Computed values

[GFN1-xTB (tight binding)] ordered In₀.₂₅Ga₀.₇₅N (space group P4̄3m): mixing enthalpy with respect to F4̄3m GaN and F4̄3m InN = -50.88 meV/atom
[GFN1-xTB (tight binding)] ordered In₀.₇₅Ga₀.₂₅N (space group P4̄3m): mixing enthalpy with respect to F4̄3m GaN and F4̄3m InN = -39.70 meV/atom